## reaction MoOCl4(g) + 2 H2(g) → Mo(s) + 1/2 O2(g) + 4 HCl(g)
ωB97M-V with measured sublimation enthalpies results
remark: this method missed its lab check
heat of reaction at 298 K (ΔH): 1.20 eV

## net reaction Ru(PF₃)₅(gas) + 5 (CH₃)₂NNH₂(gas) → Ru(solid) + 10 HCN(gas) + 5 PH₃(gas) + 15 HF(gas)
ωB97M-V with measured sublimation enthalpies results
remark: this method missed its lab check
heat of reaction at 298 K (ΔH): 20.62 eV

## reaction IrCl(CO)3(g) + 1/2 chd(g) → Ir(s) + 1/2 C6H6(g) + 3 CO(g) + HCl(g), chd: 1,3-cyclohexadiene
ωB97M-V with measured sublimation enthalpies results
remark: this method missed its lab check
heat of reaction at 298 K (ΔH): 0.93 eV

## reaction Rh(EtCp)(CO)2(g) → Rh(s) + cyclo[C(CHCH3)CHCHCHCH](g) + 2 CO(g) + 1/2 H2(g)
ωB97M-V with measured sublimation enthalpies results
remark: this method missed its lab check
heat of reaction at 298 K (ΔH): 1.44 eV